Simulation summary

compound	space group	system	theory	remark	result
PdTa	No. 129	+3% (001) biaxial strain	EAM (force field)	-	E(ε) − E(0) 9.736 meV atom⁻¹; mean in-plane stress (negative in compression) 3.294 GPa
CdAs2	I4122	-1.6% biaxial strain in the (100) plane	r2SCAN meta-GGA	-	E(ε) − E(0) 2.398 meV atom⁻¹; mean in-plane stress (negative in compression) -0.875 GPa
Ga6InAs7	No. 160	-1.6% (0001) biaxial strain	DFT (PBEsol)	-	E(ε) − E(0) 6.050 meV atom⁻¹; mean in-plane stress (negative in compression) -2.529 GPa
Mg3Hg2STe4	R3m	+1% uniaxial strain along [1-100]	r2SCAN meta-GGA	-	E(ε) − E(0) 0.412 meV atom⁻¹; uniaxial stress σ (positive in tension) 0.412 GPa
Au3Ta2	No. 139	+1% axial strain in the [100] direction	PET-OMAD-S (machine-learned potential)	-	E(ε) − E(0) 0.502 meV atom⁻¹; uniaxial stress σ (positive in tension) 1.024 GPa
C3H9ClSi	No. 11	shear strain of +1.8% between the [001] and [010] directions	r2SCAN+D3(BJ)	-	E(ε) − E(0) 0.038 meV atom⁻¹; shearing stress 0.064 GPa
CdTiO3	Pnma	+1.6% uniaxial strain along [001], other dimensions held	PET-OMAD-S (machine-learned potential)	-	E(ε) − E(0) 2.755 meV atom⁻¹; uniaxial stress σ (positive in tension) 5.012 GPa
NiBa4	No. 43	biaxially strained by +2% in the (001) plane, cell otherwise fixed	PET-OMat-S (machine-learned potential)	-	E(ε) − E(0) 3.918 meV atom⁻¹; mean in-plane stress (negative in compression) 0.495 GPa
Ba3Ti2O7	Imm2	-3% biaxial strain in the (010) plane	SG4	-	E(ε) − E(0) 21.81 meV atom⁻¹; mean in-plane stress (negative in compression) -9.047 GPa
Hg3S2Se	No. 186	+2% (0001) biaxial strain	HSE06 hybrid DFT	-	E(ε) − E(0) 6.746 meV atom⁻¹; mean in-plane stress (negative in compression) 1.864 GPa
In2Au4Ca	No. 139	biaxially strained by -3% in the (100) plane, cell otherwise fixed	PET-OMat-S (machine-learned potential)	-	E(ε) − E(0) 21.23 meV atom⁻¹; mean in-plane stress (negative in compression) -5.822 GPa
B20 CoGe	No. 198	-0.75% (111) biaxial strain	optPBE-vdW	-	E(ε) − E(0) 1.274 meV atom⁻¹; mean in-plane stress (negative in compression) -2.106 GPa
HgAg2SiSe2Te2	No. 6	-3.6% axial strain in the [001] direction	DFT (PBEsol)	-	E(ε) − E(0) 4.473 meV atom⁻¹; uniaxial stress σ (positive in tension) -1.343 GPa
MgBaF4	No. 63	+3% strain along [010], no Poisson relaxation	r2SCAN meta-GGA	-	E(ε) − E(0) 2.236 meV atom⁻¹; uniaxial stress σ (positive in tension) 2.307 GPa
Hg3ZnSTe3	R3m	+1.8% shear strain between [11-20] and [0001]	r2SCAN meta-GGA	-	E(ε) − E(0) -0.251 meV atom⁻¹; shearing stress 0.143 GPa
InGa2Al2P5	I-4m2	-4.5% biaxial strain in the (001) plane, other dimensions held	PET-OMat-S (machine-learned potential)	-	E(ε) − E(0) 51.39 meV atom⁻¹; mean in-plane stress (negative in compression) -9.185 GPa
HfTi2Zn2Al2	C2/m	+1.5% biaxial strain in the (001) plane	r2SCAN meta-GGA	-	E(ε) − E(0) 4.893 meV atom⁻¹; mean in-plane stress (negative in compression) 3.218 GPa
CuIr6Fe	No. 123	-2.4% axial strain in the [110] direction	SOGGA	doubtful	E(ε) − E(0) 7.061 meV atom⁻¹; uniaxial stress σ (positive in tension) -12.63 GPa
NpNa5O6	No. 12	+1.5% (100) biaxial strain	r2SCAN+D3(BJ)+SOC	-	E(ε) − E(0) 2.315 meV atom⁻¹; mean in-plane stress (negative in compression) 1.931 GPa
Al3GaInP5	No. 160	biaxially strained by +3.6% in the (0001) plane, cell otherwise fixed	GFN1-xTB (tight binding)	-	E(ε) − E(0) 27.35 meV atom⁻¹; mean in-plane stress (negative in compression) 4.961 GPa
C7H9NO2Se	No. 1	+1.2% axial strain in the [001] direction	r2SCAN+D3(BJ)	doubtful: the cell isn't fully relaxed	E(ε) − E(0) 0.141 meV atom⁻¹; uniaxial stress σ (positive in tension) 0.435 GPa
Al10GaInN10As2	No. 1	+1% axial strain in the [100] direction	MACE-MPA-0 (machine-learned potential)	-	E(ε) − E(0) 0.646 meV atom⁻¹; uniaxial stress σ (positive in tension) 1.640 GPa
HgRb2Cs2Sb2	No. 166	+2% (0001) biaxial strain	PET-MAD-S 1.6 (machine-learned potential)	-	E(ε) − E(0) 2.664 meV atom⁻¹; mean in-plane stress (negative in compression) 0.391 GPa
Cu2Rb2STe	No. 38	+3% strain along [010], no Poisson relaxation	DFT (PBEsol)	-	E(ε) − E(0) 1.216 meV atom⁻¹; uniaxial stress σ (positive in tension) 0.640 GPa
GaCuSi2O6	No. 146	-2% (0001) biaxial strain	DFT-LDA	-	E(ε) − E(0) 12.36 meV atom⁻¹; mean in-plane stress (negative in compression) -11.06 GPa
Ti2LaBaN5	No. 123	+1.5% axial strain in the [001] direction	PET-OMat-S (machine-learned potential)	-	E(ε) − E(0) 1.676 meV atom⁻¹; uniaxial stress σ (positive in tension) 2.445 GPa
ZnCd2SSe2	No. 36	-2.4% axial strain in the [100] direction	Stillinger-Weber (force field)	-	E(ε) − E(0) 4.247 meV atom⁻¹; uniaxial stress σ (positive in tension) -2.407 GPa
CoRu3WSi5	No. 99	biaxially strained by +2.4% in the (001) plane, cell otherwise fixed	PET-OMat-S (machine-learned potential)	-	E(ε) − E(0) 22.45 meV atom⁻¹; mean in-plane stress (negative in compression) 11.26 GPa
ZnAgZr	No. 189	shear strain of +3.6% between the [0001] and [1-100] directions	PET-MAD-S 1.6 (machine-learned potential)	-	E(ε) − E(0) 3.470 meV atom⁻¹; shearing stress 1.723 GPa
Cu4LiAl	C2/m	+2% uniaxial strain along [001], other dimensions held	PET-OMat-S (machine-learned potential)	-	E(ε) − E(0) 2.350 meV atom⁻¹; uniaxial stress σ (positive in tension) 2.937 GPa
Sn2InAg9	No. 187	biaxially strained by +3% in the (0001) plane, cell otherwise fixed	PET-OMat-S (machine-learned potential)	-	E(ε) − E(0) 14.71 meV atom⁻¹; mean in-plane stress (negative in compression) 3.442 GPa
GaBPAs	No. 160	+1.2% (0001) biaxial strain	BEEF-vdW	-	E(ε) − E(0) 3.178 meV atom⁻¹; mean in-plane stress (negative in compression) 2.452 GPa